First-principles data

Within r2SCAN, FeCoAl$_5$ [Cm, monoclinic] is found to have a crystal density of 4.18 g/cc, a formation energy ΔE$_{cp}$ relative to the most competing phases of 53 meV per atom, a cohesive energy of 4.17 eV per atom and a Fermi-level density of states of 0.20 per eV per atom.
Within r2SCAN, CsCuF$_5$ [P4/mmm, tetragonal] is found to have a crystal density of 3.81 g/cc, a formation energy ΔE$_{cp}$ relative to the most competing phases of 14 meV per atom and a cohesive energy of 3.17 eV per atom.